* InSb, neutral antimony vacancy, 32-atom supercell: PBEsol (remark: doubtful) total spin moment per cell 0.007 μ_B, maximum spin magnetic moment on a single atom 0.000 μ_B
* (10-10) Ti3Zr3Ge2Si surface in P-62m, no. 189, thickness t = 6.1 Å: r2SCAN+SOC N(E) within ~0.2 eV of E_F 1.226 states/eV per atom
* (100) LaHS2 surface in P21/m, no. 11, thickness t = 15.6 Å: HSEsol calculated energy gap 3.56 eV
* Zn8Se3Te5 in P3m1, no. 156, antimony-for-selenium substitution (site 3 of 3), 1-in-9 replacement: HSE06 calculated ε(lowest unoccupied) − ε(highest occupied) 0.000 eV
* Ti2MgCaO6 in R3, no. 146, copper-for-magnesium substitution, 1-in-4 replacement: HSE06 (remark: doubtful) calculated width of the largest electronic gap close to E_F 2.907 eV
* Mo4S7Te in P3m1, no. 156, indium-for-molybdenum substitution (site 4 of 4), 1-in-12 replacement: r2SCAN+D3(BJ) substitution energy 3.74 eV
* Cu3SbTe4 in I-42m, no. 121: r2SCAN (remark: doubtful: it includes the strain energy of another functional's geometry) heat of formation -0.10 eV per atom
* GaNiPtRh in F-43m, no. 216, manganese-for-platinum substitution, 1-in-8 replacement: r2SCAN lattice parameter along the a axis 5.974 Å, avg. dopant–NN distance (8 neighbors) 2.558 Å, volumetric strain based on volume per atom -0.101 %
* (110) Sn2Au2PdSb2 surface in C2/m, no. 12, thickness t = 11.8 Å: PBEsol N(E) within ~0.2 eV of E_F 0.384 states/eV per atom
* (110) Ru2GeSi surface in Fm-3m, no. 225, thickness t = 4.2 Å: r2SCAN (remark: doubtful) N(E) within ~0.2 eV of E_F 0.769 states/eV per atom
* SrLa5Au6 in Cmmm, (100) surface, 7.9 Å film: r2SCAN average distance from each atom to its closest neighbor 3.130 Å, extent of the slab's atomic coordinates along the surface normal 6.087 Å, closest atom–atom distance 3.050 Å
* Au2Pd in R-3m, no. 166: LDA (remark: doubtful: it includes the strain energy of another functional's geometry) heat of formation -0.01 eV per atom
* RuRh2Al3 in P4/mmm, neutral Ru-on-Al antisite (14-fold site), 24-atom cell: optB88-vdW N(E) within ~0.4 eV of E_F 0.436 states/eV per atom
* (010) AgSbTe2 surface in C2/m, no. 12, thickness t = 4.3 Å: HSE06 calculated energy gap 1.21 eV; vs measured: bulk AgSbTe2 (rocksalt, Fm-3m): band gap = 0.01 eV
* InSb5Te9 in P1, neutral Sb interstitial, 30-atom cell, from the pure elements: rVV10 ΔE_f 1.76 eV
* PtAu2 in I4/mmm, Fe substituting for Pt, 1 in 9: optB88-vdW spin polarisation near the Fermi level -21.02 %, maximum spin magnetic moment on a single atom 3.187 μ_B
* Sn8IrLa2 in Cmmm, no. 65, aluminum-for-tin substitution (site 2 of 3), 1-in-24 replacement: HSE06 N(E) within ~0.4 eV of E_F 0.318 states/eV per atom
* BaAgNiF6 in C2: PBEsol lattice parameter along the a axis 5.803 Å, unit-cell edge length b 9.682 Å, c 5.189 Å, crystallographic density D_x 4.763 g/cm3, average distance from each atom to its closest neighbor 2.020 Å, mean separation ⟨d⟩ between silver and its 6 closest neighbors 2.312 Å
* L10 AuCu in P4/mmm, Cd substituting for Au, 1 in 16: PBEsol substitution energy 0.11 eV
* Al3Ga5As2Sb6 in Pm, no. 6, neutral antisite gallium on the antimony sublattice (site 6 of 6), supercell size: 32 atoms, reference: pure elements: r2SCAN (remark: doubtful) ΔE_f 1.27 eV
* Al4LuLa3O12 in Im-3m, no. 229: MS1 (remark: doubtful) direction-averaged hole mass m_h (harmonic mean) 0.850 m₀
* In4Al2N4SbP in Cm, no. 8: LDA (remark: doubtful: it includes the strain energy of another functional's geometry) formation energy referenced to the Imm2 phases of AlIn2N2P and AlIn2N2Sb 18.52 meV per atom
* HgP2 in Pna21, no. 33: r2SCAN direction-averaged hole mass m_h (harmonic mean) 0.433 m₀
* MnP-type PdSi, magnesium-for-palladium substitution, 1-in-16 replacement: PBEsol N(E) within ~0.4 eV of E_F 0.299 states/eV per atom
* Nb2V3Al in P63/mmc: PBEsol N(E) within ~0.4 eV of E_F 1.060 states/eV per atom, Voigt–Reuss–Hill shear modulus 56.94 GPa, Young's modulus (Voigt–Reuss–Hill average) 154.8 GPa, elastic modulus C11 252.5 GPa, elastic modulus C12 182.3 GPa, elastic modulus C13 110.9 GPa
* AlIn3P3As in Cm, no. 8, neutral antisite indium on the aluminum sublattice (next to 3 As and 1 P), 32-atom supercell: HSE06 calculated width of the largest electronic gap close to E_F 1.602 eV, calculated ε(lowest unoccupied) − ε(highest occupied) 1.602 eV
* (100) Sn2IrRhBa surface in P4/nmm, no. 129, thickness t = 9.2 Å: PBEsol N(E) within ~0.2 eV of E_F 0.629 states/eV per atom
* Ca3N2 in R-3c, no. 167, zinc-for-calcium substitution, 1-in-18 replacement: HSE06 (remark: doubtful: it includes the strain energy of another functional's geometry) substitution energy 1.38 eV
* Ag5ZnSb in P4/mmm: PET-OMat-S (machine-learned potential) K_0 71 GPa
* (001) VLuO3 perovskite surface, thickness t = 5.1 Å: r2SCAN electron affinity (EA) 3.36 eV
* Zn3HgCd2Te6 in Pm, no. 6: N12 calculated width of the largest electronic gap close to E_F 0.479 eV, calculated ε(lowest unoccupied) − ε(highest occupied) 0.479 eV
* Ca2Ga4SnGe in Cmmm: OFR2 (remark: doubtful: it includes the strain energy of another functional's geometry) formation energy referenced to the P4/mmm phases of CaGa2Sn and CaGa2Ge 5.323 meV per atom